At the r2SCAN+rVV10 level, C15H20N4 (space group C2/m) shows an electron effective mass for density of states calculations of 9.2 m₀, a conduction band effective density of states Nc at 300 K of 7.1e+20 per cm³, an energy of the next conduction band above the lowest one of 0.05 eV, a hole effective mass of 7.0 m₀, a hole DOS effective mass of 8.7 m₀ and an effective DOS Nv (T = 300 K) of 6.4e+20 per cm³.